Calculated properties

| Compound | Case | Theory | γ_surf [J m-2] |
|---|---|---|---|
| Nb2CuC MAX phase | (11-20) surface, film thickness 6.2 Å | GGA-PBEsol | 2.43 |